Crystal  Space group  System  Method  Remark  Effective volume of one added arsenic atom [Å^3]
aluminum ruthenium oxide AlRuO4  P2_1/c  As interstitial  r²SCAN  with one Al atom pushed out of its site  12.2